Simulation summary

orthorhombic Al<sub>3</sub>Ni<sub>5</sub> in Cmmm, 0.2 at.% excess Al, with the a axis shorter than b
functional: RPBE + dilute-defect thermodynamics
remark: the same calculation in r2SCAN missed its lab check on diffusion in compounds; a lower path may exist
effective diffusion activation energy parallel to c at 300 °C, divacancy mechanism, including formation and migration terms: 3.39 eV
Q<sub>eff</sub> (Al interstitial, ∥ c, 300 °C), formation plus migration: 4.68 eV

cubic ruthenium monoaluminide in Pm-3m, 0.2 at.% excess Ru
functional: PBEsol + dilute-defect thermodynamics
remark: the same calculation in r2SCAN missed its lab check on diffusion in compounds; a lower path may exist; uses lower magnetic states in which it wasn't relaxed
effective activation energy for divacancy-mediated diffusion at 300 °C (formation + migration): 6.14 eV
effective activation energy for diffusion via the Al interstitial at 300 °C (formation + migration): 6.40 eV

CoSi in P213, 0.2 at.% excess Si
functional: RPBE + dilute-defect thermodynamics
remark: the same calculation in r2SCAN missed its lab check on diffusion in compounds; a lower path may exist
effective activation energy for divacancy-mediated diffusion at 300 °C (formation + migration): 3.71 eV

Al3Nb in I4/mmm, 0.2 at.% excess Al, D022 structure
functional: RPBE + dilute-defect thermodynamics
remark: the same calculation in r2SCAN missed its lab check on diffusion in compounds; a lower path may exist
effective diffusion activation energy parallel to c at 300 °C, divacancy mechanism, including formation and migration terms: 5.38 eV